First-principles data

crystal  symmetry  system  theory  remark  a$_{iso}$(⁹¹Zr) [MHz]
monoclinic zirconia  -  oxygen vacancy neighboring chlorine on the oxygen site (V$_\text{O}$–Cl$_\text{O}$), charge -2, spin 1/2, on the O site with 4 Zr at a mean 2.21 Å and the O site with 3 Zr at a mean 2.09 Å, about C1 symmetry, nucleus: Zr with 7 O at 2.05 to 2.40 Å, 5.65 Å from the atom with the most spin  r²SCAN on HSE06 geometries  hardly checked against measurements for such a metal; much of the isotropic part may be the PAW potential's error; the isotropic part is numerically unsure by about 3 MHz; the orbital term is left out, and may be large; the isotropic part lacks core polarization; in a test radical the isotropic part was over 25% off the all-electron value  -10.1
monoclinic ordered Hf$_{0.5}$Zr$_{0.5}$O$_{2}$  Pc, No. 7  antimony on the hafnium site (Sb$_\text{Hf}$), polar orthorhombic phase, Hf and Zr in alternate (001) planes, charge -2, spin 1/2, about C1 symmetry, nucleus: Zr with 7 O at 2.08 to 2.29 Å, 3.33 Å from the atom with the most spin  HSE  hardly checked against measurements for such a metal; this charge is never the stable one; a lower, rearranged state exists; much of the isotropic part may be the PAW potential's error; the isotropic part is numerically unsure by about 3 MHz; the orbital term is left out, and may be large; the isotropic part lacks core polarization  40.7
ZrSiO4  I41/amd  vacancy of Zr, charge -3, spin 1/2, about Cs symmetry, nucleus: Zr with 8 O at 1.97 to 2.38 Å, 2.37 Å from the atom with the most spin  DD-PBE0 on HSE06 geometries  this charge is never the stable one; the state is in doubt; the isotropic part is numerically unsure by about 3 MHz; the isotropic part lacks core polarization  7.77